{"compound": "TaVS5", "space_group": "P2/m", "system": "at 4 GPa", "method": "DFT (PBEsol)", "cell volume per atom [A^3/atom]": 19}